Calculated properties

crystal	system	theory	remark	electron Schottky barrier height with polarization pointing away from the interface [eV]	electron SBH at the interface on the head side of the polarization vector [eV]	p-type Schottky barrier with polarisation pointing away from the interface [eV]	Φp (P pointing toward the interface) [eV]
shorted metal-ferroelectric-metal structure of Pca2_1 Hf₀.₅Zr₀.₅O₂(001) with N-terminated TiN(111) as top and bottom electrodes	8 cation planes thick, ordered alloy, rock-salt TiN strained to fit the film, abrupt single-domain model, polarization counted from cubic fluorite, with 1 O added for each outermost cation at its top interface, polarized toward the top interface	TASK on r2SCAN+rVV10 geometries	the same calculation in HSE06 missed its lab check; an electrode reconstructed	2.51	2.66	2.83	2.68